r2SCAN+rVV10 with HSE06 band edges predicts that Pm-3n Nb3Te(110) on Pnma SrTa2O6(001) (remark: this method failed a lab check: a barrier's change between two metals on one substrate) has an n-type Schottky barrier height of 0.551 eV and a p-type Schottky barrier height of 4.25 eV. r2SCAN+rVV10 with HSE06 band edges predicts that single-layer antimonene contacted by Al(100) (remark: this method failed a lab check: a barrier's change between two contacts, against spectra) has an n-type Schottky barrier height of 0.804 eV and a p-type Schottky barrier height of 0.665 eV. r2SCAN with HSE06 band edges gives Tm in contact with InAlAs2(110) (remark: this method failed a lab check: a barrier's change between two contacts on one III–V crystal; this method failed a lab check: a barrier's change between two nitrides or other such compounds on Si or Ge; 4f levels left out) an n-type Schottky barrier height of 0.290 eV and a p-type Schottky barrier height of 1.07 eV. r2SCAN+rVV10 with HSE06 band edges gives P4/mmm TiAl(001) on Pnma Rb2ZnCl4(001) (remark: this method failed a lab check: a barrier's change between two metals on one substrate) an n-type Schottky barrier height of 0.713 eV and a p-type Schottky barrier height of 5.25 eV. r2SCAN+rVV10 with HSE06 band edges predicts that the TiN(100)/NbRuSb(110) interface (remark: this method failed a lab check: a barrier's change between two metals on one substrate) has an n-type Schottky barrier height of 0.462 eV and a p-type Schottky barrier height of 0.532 eV. r2SCAN+rVV10 with HSE06 band edges predicts that Fm-3m YH2(111) on P4/nmm SnO(001) (remark: this method failed a lab check: a barrier's change between two metals on one substrate) has an n-type Schottky barrier height of -0.254 eV and a p-type Schottky barrier height of 0.496 eV. r2SCAN+rVV10 with HSE06 band edges predicts that W(110)/YVO4(110) has an n-type Schottky barrier height of 0.434 eV. r2SCAN+rVV10 with HSE06 band edges gives the TiN(100)/BaAl2Te4(100) interface (remark: this method failed a lab check: a barrier's change between two metals on one substrate) an n-type Schottky barrier height of -0.128 eV and a p-type Schottky barrier height of 2.14 eV. r2SCAN+rVV10 with HSE06 band edges gives Ir(111) on ZnTiO3(10−14) (ilmenite structure) an n-type Schottky barrier height of 1.79 eV. r2SCAN+rVV10 with HSE06 band edges predicts that Im-3m Fe(110) on Pmc21 ScAlN2(110) [wurtzite (10-10)] (remark: this method failed a lab check: a barrier's change between two metals on one substrate) has an n-type Schottky barrier height of 1.81 eV and a p-type Schottky barrier height of 2.40 eV. r2SCAN+rVV10 with HSE06 band edges gives Ir(111)/LaAlO3(10−10) an n-type Schottky barrier height of 2.55 eV. r2SCAN+rVV10 with HSE06 band edges gives single-layer InSe contacted by Nb2CS2 (remark: this method failed a lab check: a barrier's change between two contacts, against spectra) an n-type Schottky barrier height of 1.57 eV and a p-type Schottky barrier height of 0.842 eV. r2SCAN with HSE06 band edges predicts that Hf in contact with InGaAs2(001) (remark: this method failed a lab check: a barrier's change between two contacts on one III–V crystal; this method failed a lab check: a barrier's change between two nitrides or other such compounds on Si or Ge) has an n-type Schottky barrier height of -0.156 eV and a p-type Schottky barrier height of 0.675 eV. r2SCAN+rVV10 with HSE06 band edges gives Immm V3B4(001) on I-42d ZnSnAs2(100) (remark: this method failed a lab check: a barrier's change between two metals on one substrate) an n-type Schottky barrier height of 0.239 eV and a p-type Schottky barrier height of 0.404 eV. r2SCAN+rVV10 with HSE06 band edges gives the Ta2Se3(10-1)/cubic HfO2(110) interface (remark: this method failed a lab check: a barrier's change between two metals on one substrate) an n-type Schottky barrier height of 1.40 eV and a p-type Schottky barrier height of 4.03 eV. r2SCAN+rVV10 with HSE06 band edges predicts that P63/mmc Nb4AlC3(0001) on F-43m SiGe(110) (remark: this method failed a lab check: a barrier's change between two metals on one substrate) has an n-type Schottky barrier height of 0.524 eV and a p-type Schottky barrier height of 0.484 eV.